Computed values

(010) surface of YF3, reaction Y(CH3)3* → Y vacancy + Y(CH3)3(g) at a top Y atom (originally bonded to 8 F), 1.66 nm² surface cell
functional: HSE06-D3(BJ)//r²SCAN+rVV10
remark: not checked against measurements
desorption energy of the etch product: 4.62 eV

a-InGaZnO4 (cooling rate 3 K/ps), O atom (bonded to 1 In, 1 Ga and 1 Zn; 2.85 Å from the defect) at an O vacancy holding two H (charge +2; as one H on metal and a hydroxyl; the missing O was bonded to 1 In, 1 Ga and 1 Zn; nearest metals In at 2.0 Å, Ga at 2.0 Å, Zn at 2.5 Å, Zn at 2.9 Å and Ga at 2.9 Å)
functional: r2SCAN
remark: not checked against measurements; a learned potential made the glass; without the cell's charged background, about 0.2 eV higher per unit of positive charge; with the core hole its sign may differ
initial-state O 1s binding-energy shift (relative to its element's mean in the defect-free film): 0.31 eV
initial-state O 1s binding-energy shift (relative to the same atom without the defect): 0.00 eV

Ir (Fm-3m), in biaxial tension in (100), equal strains in the plane, free along its normal
functional: r2SCAN
volume change (at 0.8% biaxial strain): 1.0 %
volume change (at 2% biaxial strain): 2.4 %
volume change (at 4% biaxial strain): 4.9 %
volume change (at 6% biaxial strain): 7.2 %

aqueous equilibrium [Cu(CN)3]²⁻ + CN⁻ ⇌ [Cu(CN)4]³⁻, ligand, in any protonation state: cyanide
functional: r²SCAN-D4/SMD//B3LYP-D4 with 12 explicit outer waters
remark: the same calculation in ωB97M-V/SMD missed its lab check; the method's mean absolute error on like measurements is 1.9 log units
log10 of the binding constant at 25 °C: 2.4